formula  case  theory  remark  net GPC (Ru, 200 °C) [atoms/nm²]  net GPC (Ru, 300 °C) [atoms/nm²]  net GPC (Ru, 400 °C) [atoms/nm²]
thermal (plasma-free) ALD of Ru on Ru(0001), RuH2(PF3)4 + CH3CH2OH chemistry  doses: 10 Pa for 2 s then 100 Pa for 10 s, with 5 s purges  a mean-field microkinetic model on optB88-vdW//rev-vdW-DF2 (worse than guessing on published processes)  this model missed its lab check; unlimited, CVD-like growth from an endless supply of gas, with solid C favoured  0.17  0.22  0.31